Calculated properties

reaction WF2Cl2(g) → WF2Cl(g) + Cl(g)
functional: r2SCAN-D4//ωB97X-D3(BJ)
remark: not checked against measurements
bond dissociation energy at 0 K: 3.87 eV

reaction SnCl4(NH3)(g) → SnCl3(NH3)(g) + Cl(g)
functional: PBE0-D3(BJ)//ωB97X-D3(BJ)
remark: not checked against measurements
bond dissociation energy at 0 K: 3.32 eV

gas-phase dissociation TaCl4(NHMe) → TaCl4 + NHMe
functional: PBE0-D3(BJ)//ωB97X-D3(BJ)
remark: not checked against measurements
bond dissociation energy at 0 K: 3.37 eV

SiF2 + SH dissociation channel of the isolated SiF2(SH) molecule
functional: r2SCAN-D4//ωB97X-D3(BJ)
remark: not checked against measurements
bond dissociation energy at 0 K: 2.07 eV